Computed values

compound  space group  functional  formation energy [eV/atom]
PdMg2Te2  I-42d  r2SCAN meta-GGA  -0.8
CsCl-type ZnRh  -  r2SCAN meta-GGA  -0.4